Si(100)(2×1) with OH–Si–Si–H dimers all oriented the same way in the row, after F replaces 3.4 OH/nm², recoil ejection of SiF from the surface, outward momentum normal to the surface imparted to the entire SiF moiety, attached via 3 Si–Si bonds with its Si lying 1.51 Å beneath the topmost atom, 1.18 nm² simulation cell, 0 K | PBEsol on r2SCAN geometries (remark: the same calculation in r2SCAN missed its lab check on differences between elements' cohesive energies) | unrelaxed removal energy of neutral SiF (all atoms fixed): 6.39 eV
rearranged form of bare monoclinic HfO2(001), then modified (O replaced by S: 11.4 per nm²), recoil ejection of Hf from the surface, kick along the outward normal to the Hf atom, which has 2 Hf-O and 5 Hf-S bonds to the surface and lies 1.36 Å below the highest atom, 1.06 nm² cell at 0 K | DFT (r2SCAN) (remark: not checked against measurements) | frozen-geometry removal energy E_rem of neutral Hf: 17.71 eV